First-principles data

We ran DFT (PBEsol) on Cd2Mg3S3Se2 in Imm2 and found that its hole mass (harmonic mean over directions) is 0.467 m_e, its shear modulus (Hill average) is 16.48 GPa, its Young's modulus (Hill average) is 44.92 GPa, its Poisson's ratio (Hill average) is 0.363 and its longitudinal speed of sound in a polycrystal is 4.548 km/s.
We ran r2SCAN meta-GGA on CsClF2 in R-3m and found that its static permittivity is 6.
We ran r2SCAN meta-GGA on Ag₂PbS₃ in Cmc2₁ and found that its lowest optical phonon at the zone centre (negative if imaginary) is 22.46 cm⁻¹.
We ran r2SCAN meta-GGA on TiWN2 in Pmm2 and found that its lattice constant a is 2.790 Å, its lattice constant b is 2.863 Å, its lattice constant c is 4.949 Å, its density is 10.91 g/cm³ and its mean distance to the nearest neighbour is 2.149 Å.
We ran optB86b-vdW on Sn₂AsTe in R3̄m and found that its energy of formation is -0.2 eV/atom.
When Rb₃Al₂GaBi₃H₃ in R3 is calculated with SevenNet-0+D3(BJ) (machine-learned potential), the volume is 29 Å³/atom.
When NbAg in P4/nmm is calculated with vdW-DF (remark: doubtful), the mean Fermi velocity is 5.151 10⁵ m/s.
We ran r2SCAN meta-GGA on TaAsO₅ in P4/nmm (-3.6% uniaxial strain along [110]) and found that its lowest optical phonon at the zone centre (negative if imaginary) is -99.29 cm⁻¹, its mean electronic relative permittivity is 3.912 and its long-wavelength refractive index (mean over directions) is 1.978.